[r2SCAN] CoTiSi [P2_1/m, #11], (010) slab, film thickness 5.5 Å (remark: doubtful: it includes the strain energy of another functional's geometry): surface energy = 2.80 J/m²
[SevenNet-0 (machine-learned potential)] Co4PtNi8 [C2/m]: bulk modulus = 234 GPa